Calculated properties

compound; symmetry; case; expt.; theory; remark; valence band maximum below the vacuum level [eV]
(110) GaInS3 surface; No. 12; 11.0 Å film; -; DFT-LDA; -; 5.61
monoclinic GeP; -; 2D slab, 2 layers; -; rev-vdW-DF2; -; 5.21
vacancy-ordered double perovskite Cs2SnCl6; Fm-3m; (111) surface, 6.0 Å film; -; HSE06@PBE; -; 7.86
BiSbSe2Te; -; neutral antisite Se on the Te sublattice (next to 2 Bi and 4 Sb) in a sheet, 20-atom cell; -; PBE0@PBE; -; 6.07
InAl3As4; Cm; (010) surface, 8.2 Å film; -; DFT (PBEsol); -; 5.41
(010) SnHfO4 surface; No. 14; 9.6 Å film; -; DFT (PBE); -; 7.64
(010) orthorhombic PbCsBr3 surface; No. 62; 7.0 Å film; PbCsBr3 (Pnma): ionisation energy 5.91 eV (film, UPS); PBEsol+D3; -; 6.07
(100) ordered Hf0.5Ti0.5O2 surface; No. 4; 9.7 Å film; -; DFT (PBE); -; 7.30
(11-20) ZnCdNBr surface; No. 160; 3.5 Å film; -; SCAN; -; 4.62
ordered Sb2Se1.5Te1.5; No. 12; 2D slab, 1 layer; -; DFT (PBE); -; 4.95
(11-20) SnGe2SeTe2 surface; No. 156; 6.4 Å film; -; rSCAN; doubtful: the cell's symmetry or starting geometry may have kept it from a lower structure; 5.03
In2GaP3; I-4m2; (100) surface, 8.1 Å film; -; DFT (PBE); -; 5.13